When CaH4CdO4 (P2/m) is calculated with PBE+D3(BJ), the mean atomic volume is 10.3 Å3/atom. We ran PET-OMAD-S (machine-learned potential) on In3GaN4 (Cm) and found that its mean atomic volume is 14.4 Å3/atom.